Rh2In2Sn in P-3m1, +1.5% biaxial strain in the (0001) plane
functional: HSE06
electronic density of states near the Fermi level (within about 0.2 eV): 0.354 states/eV per atom
energy relative to the unstrained structure: 6.692 meV/atom
average in-plane stress (σ<sub>xx</sub> + σ<sub>yy</sub>)/2 (tensile > 0): 3.620 GPa